Simulation summary

| Crystal | Case | Method | Remark | Shortest bond from adsorbate Ru to surface Ru [Å] | Shortest bond from adsorbate O to surface Ru [Å] | Longest Ru-O bond length within the adsorbate [Å] |
|---|---|---|---|---|---|---|
| RuO₄(ads) on NH-precovered Ru(0001) with a NH areal density of 7.9 × 10^14 cm⁻² | A = 1.02 nm² | rev-vdW-DF2 | the layer rearranges into a higher form than its reference, and a lower one may exist; an adsorbed state may be short-lived | 2.46 | 1.99 | 2.04 |